Computed values

Task: estimate the r2SCAN shifted to the HSE06 gap result for Ag2VO2(AsO4) in P-1.
Answer: photon energy at which the direct absorption coefficient reaches 1 μm⁻¹ 2.96 eV, computed onset–gap separation (E_onset − E_gap) 0.05 eV, photon energy at which the direct absorption coefficient reaches 10 μm⁻¹ 3.59 eV, direct optical absorption coefficient α at λ = 589 nm 0.00 per μm and theoretical maximum power conversion efficiency of a 0.5 μm thick solar cell from direct absorption 4.8 %